DFT results

AgCuNiAl [F-43m, No. 216] was studied in WC, where its density of electronic states g(E) within roughly 0.2 eV on either side of the Fermi level equals 0.429 states/eV per atom and its average Fermi velocity equals 8.015 10⁵ m/s.

Within r2SCAN, PtTe [Fm-3m, No. 225] is found to have a density of electronic states g(E) within roughly 0.2 eV on either side of the Fermi level of 0.473 states/eV per atom and an average Fermi velocity of 12.20 10⁵ m/s.